Within DD-PBE0 on HSE06 geometries, a pair made of a germanium-for-lanthanum substitution and a silicon-for-lanthanum substitution in A-type lanthanum(III) oxide (charge state +1, total spin 1/2, approximate point group C1) (remark: this charge is never the stable one) is found to have a total spin-up minus spin-down population of the Ge atoms of 0.49 electrons, a total spin-up minus spin-down population of the La atoms of 0.03 electrons, a total spin-up minus spin-down population of the O atoms of 0.48 electrons and a total spin-up minus spin-down population of the Si atoms of 0.00 electrons.
A Zn atom (bonded to 4 O; 3.44 Å from the defect) at interstitial H (charge +1; as a hydroxyl; nearest metals Ga at 2.4 Å, Zn at 2.6 Å, Ga at 2.7 Å, Ga at 3.3 Å and In at 3.4 Å) in amorphous In-Ga-Zn-O (In:Ga:Zn = 1:2:1) was studied in LAK on r2SCAN geometries (remark: such values missed their lab check; a learned potential made the glass), where its ⁶⁷Zn quadrupolar coupling constant C_Q equals 44.7 MHz.